Simulation summary

Q: What does DFT (r2SCAN) give for a neutral P vacancy in VNiP in Pnma (P-rich)?
A: The ΔE<sub>f</sub> is 3.57 eV.

Q: What does DFT (r2SCAN) give for the (0 1 0) face of ZnSe<sub>2</sub>O<sub>5</sub> in C2/c (top layer 2 O, then ZnO)?
A: The surface energy per unit area is 0.34 J/m².